With r2SCAN with HSE06 band edges, we obtain for copper on the yttrium site in yttrium aluminum garnet (Y3Al5O12) (remark: such peaks were too low in GaN; this method missed its lab check on levels) an emission peak if radiative (hole capture at charge -2) of 2.93 eV.
Calculations on barium on the aluminum site in zinc blende aluminum monophosphide [#216] with r2SCAN with HSE06 band edges (remark: such peaks were too low in GaN; this method missed its lab check on levels) yield an emission peak if radiative (hole capture at charge -1) of 1.13 eV.
With r2SCAN+rVV10 with HSE06 band edges, we obtain for gold on the antimony site in antimonselite (diantimony triselenide) (4c site, 6-fold coordinated by selenium, average site–Se distance 2.95 Å) (remark: a charge may not be stable; such peaks were too low in GaN) an emission peak if radiative (hole capture at charge -2) of 0.42 eV.
Calculations on molybdenum on the gallium site in ordered Ga0.875Al0.125As [#216] (ordered compound, not a random alloy, Wyckoff site 4a, 4 × As at d_avg = 2.46 Å) with r2SCAN with HSE06 band edges (remark: a charge may not be stable; such peaks were too low in GaN) yield an emission peak if radiative (hole capture at charge 0) of 0.89 eV.
With r2SCAN with HSE06 band edges, we obtain for iron on the titanium site in rutile titanium(IV) oxide [#136] (remark: a charge may not be stable; such peaks were too low in GaN; this method missed its lab check on levels) an emission peak if radiative (electron capture at charge 0) of 1.09 eV.
With r2SCAN with HSE06 band edges + a polaron self-interaction correction, we obtain for sodium on the zirconium site in zircon (ZrSiO4) (remark: an unsure finite-size correction; a charge may not be stable; such peaks were too low in GaN) an emission peak if radiative (electron capture at charge -2) of 3.32 eV.
With r2SCAN with HSE06 band edges, we obtain for carbon on the gallium site in ordered Ga0.75Al0.25P [#215] (ordered alloy) (remark: a charge may not be stable; such peaks were too low in GaN; this method missed its lab check on levels) an emission peak if radiative (hole capture at charge 0) of 0.69 eV.